Computed values

| Compound | Symmetry | System | Functional | Result |
|---|---|---|---|---|
| C6H8CoO4 | #15 | - | r²SCAN+rVV10 | average net Bader charge per Co atom 1.43 e; average net Bader charge per H atom 0.03 e; average net Bader charge per C atom 0.56 e; average net Bader charge per O atom -1.26 e |
| ScAuSi | #186 | 197Au Mössbauer spectrum | r2SCAN | nuclear quadrupole splitting of Au 0.85 mm/s; electric field gradient (EFG) Vzz at gold nuclei 8.04 ×10²¹ V/m²; EFG asymmetry (Au) 0.00 |